First-principles data

TaAu5 (space group Amm2), (010) surface, 8.4 Å film by BEEF-vdW (remark: doubtful: it includes the strain energy of another functional's geometry) → surface energy 1.06 J/m²
intermetallic Ti₄CuBi₂(101) slab (space group I4/mcm, tetragonal), 4.4-Å-thick slab by HSE06 (remark: doubtful: it includes the strain energy of another functional's geometry) → surface energy 1.26 J/m²